Compound, Space group, Case, Functional, Remark, Work function [eV]
Pd₂Ti₃(101), "P4/mmm, No. 123", 11.2 Å film, N12, doubtful, 3.78
N₂VY(11-20), "P6₃/mmc, No. 194", 4.6 Å film, optPBE-vdW, -, 3.18
Pd₂Ti, -, "(001)-oriented film, about 9 Å thick", optB88-vdW, -, 4.94
Si₃VW₄(100), "I4/mcm, No. 140", 9.6 Å film, r2SCAN, -, 4.75
TaZn₈(100), "I4/mmm, No. 139", 16.3 Å film, r2SCAN, -, 4.31
LaIrAl3, I4mm, "(100) surface, 10.7 Å film", MGGAC, -, 3.88
Ag₂AuIn₂Pd₂(100), "C2/m, No. 12", 9.1 Å film, optPBE-vdW, -, 4.34
CoSi₄Ti(11-20), "R-3m, No. 166", 9.0 Å film, HSEsol, -, 4.57